DFT results

monoclinic InGaZnO4 [P2/m], Zn vacancy (VZn), Ga and Zn ordered in rows, charge +1, spin 1/2, about C1 symmetry, nucleus: Zn with 5 O at 1.95 to 2.21 Å, 2.87 Å from the atom with the most spin by HSE06 (remark: the state is in doubt; the isotropic part lacks core polarization) → principal component of A(⁶⁷Zn) with the smallest absolute value -1.32 MHz, ⁶⁷Zn principal hyperfine coupling constant (intermediate in magnitude) 2.71 MHz, ⁶⁷Zn principal hyperfine coupling constant (largest in magnitude) -2.73 MHz
ZnO, substitutional Ru on the Zn site (RuZn), charge +3, spin 1/2, about Cs symmetry, nucleus: Zn with 3 O at 1.89 to 1.96 Å, 3.12 Å from the atom with the most spin by HSE06 (remark: the isotropic part lacks core polarization) → principal component of A(⁶⁷Zn) with the smallest absolute value 5.23 MHz, ⁶⁷Zn principal hyperfine coupling constant (intermediate in magnitude) 5.90 MHz, ⁶⁷Zn principal hyperfine coupling constant (largest in magnitude) 7.45 MHz